Calculated properties

Crystal & Symmetry & Functional & Remark & Alloy formation enthalpy from the Fm-3m parent compounds PbS and PbTe [meV per atom] \\
\hline
tetragonal Pb2TeS & P4/mmm, no. 123 & hybrid DFT (HSE06) & doubtful: it includes the strain energy of another functional's geometry & 91.89 \\